First-principles data

Crystal  Symmetry  System  Method  Density of states within about 0.2 eV of the Fermi energy [states/eV per atom]  Degree of spin polarisation around E_F [%]  Maximum local spin moment [μB]  Elastic strain energy [meV atom⁻¹]  Shear component of the stress tensor [GPa]
hexagonal VWS4  P-6m2  +3% shear strain between [0001] and [11-20]  PBE+D3(BJ)  0.297  -38.53  0.679  0.839  0.509